Simulation summary

According to r2SCAN+rVV10, orthorhombic intermetallic CsSnBi [Imm2] has a formation energy of -0.27 eV per atom.
At the r2SCAN+U level, triclinic K3NiO2(O2) [P-1] shows a formation energy of -1.20 eV per atom.
At the DFT (r2SCAN) level, HoThAsSe [P4/mmm] shows a formation energy of -1.77 eV per atom.
At the DFT (r2SCAN) level, orthorhombic potassium lanthanum niobium oxide KLaNb2O7 [Amm2] shows a formation energy of -3.08 eV per atom.
At the DFT (PBE) level, monoclinic AgAlSi2S6 [Cc] shows a formation energy of -0.68 eV per atom.
According to DFT (r2SCAN), monoclinic Li5BC2 [C2/m] has a formation energy of -0.09 eV per atom.
At the DFT (r2SCAN) level, Li5YS4 [R3m] shows a formation energy of -1.72 eV per atom.
According to DFT (PBE), WC-type ZrS [P-6m2] has a formation energy of -1.66 eV per atom.